Calculations on BeCd3Mg2Se6 in P3m1, no. 156 with B3LYP yield a calculated band gap of 2.3 eV. Calculations on In2Li2P2Sr in R-3m, no. 166 (using the Na2Li2SrP2 cell parameters) with HSE06 yield a calculated band gap of 0.0 eV.